Simulation summary

am-Ga2O3, O atom (bonded to 3 Ga; 3.83 Å from the defect) at an O vacancy (charge 0; the missing O was bonded to 3 Ga; nearest metals Ga at 1.4 Å, Ga at 1.7 Å, Ga at 2.5 Å, Ga at 3.3 Å and Ga at 3.4 Å) | r²SCAN (remark: not checked against measurements; a learned potential made the glass; with the core hole its sign may differ) | initial-state O 1s core-level binding energy shift relative to the O average in the defect-free film: -0.25 eV | O 1s BE shift (initial state only, same atom, defective minus pristine): -0.04 eV